Calculated properties

Within r2SCAN+rVV10, AlSiAsS in P3m1 is found to have a shortest Al–S distance of 2.32 angstrom and a shortest Si–As distance of 2.37 angstrom.
Within r²SCAN, ordered Cd0.5Zn0.5O in P-4m2 is found to have a shortest Zn–O distance of 1.98 angstrom and a shortest Cd–O distance of 2.19 angstrom.
tetragonal Fe2B in I4/mcm was studied in r²SCAN, where its shortest B–B distance equals 2.12 angstrom and its shortest Fe–B distance equals 2.17 angstrom.
Y7Pt3 in P63mc was studied in r²SCAN, where its shortest Y–Pt distance equals 2.85 angstrom.
Within r²SCAN, PrCd3P3 in P63/mmc is found to have a shortest Cd–P distance of 2.48 angstrom and a shortest Pr–P distance of 2.99 angstrom.
Zn2SnSiAs4 in I-4 was studied in r²SCAN, where its shortest Si–As distance equals 2.37 angstrom, its shortest Zn–As distance equals 2.45 angstrom and its shortest Sn–As distance equals 2.61 angstrom.
Within r²SCAN, SrTaAsO6 in P312 is found to have a shortest As–O distance of 1.84 angstrom, a shortest Ta–O distance of 1.99 angstrom and a shortest Sr–O distance of 2.55 angstrom.
Cr3Pt in Pm-3n was studied in r²SCAN, where its shortest Cr–Cr distance equals 2.41 angstrom and its shortest Cr–Pt distance equals 2.69 angstrom.
Ga2SnO4 in Ama2 was studied in r²SCAN, where its shortest Ga–O distance equals 1.82 angstrom and its shortest Sn–O distance equals 2.11 angstrom.
In3HfF7 in Cm was studied in r2SCAN+rVV10, where its shortest Hf–F distance equals 1.97 angstrom and its shortest In–F distance equals 2.28 angstrom.
Within r²SCAN, Ca2(CO3)F2 in Pbcn is found to have a shortest C–O distance of 1.28 angstrom and a shortest Ca–F distance of 2.32 angstrom.
Within r²SCAN, Y2O2(CO3) in Cmcm is found to have a shortest C–O distance of 1.27 angstrom and a shortest Y–O distance of 2.27 angstrom.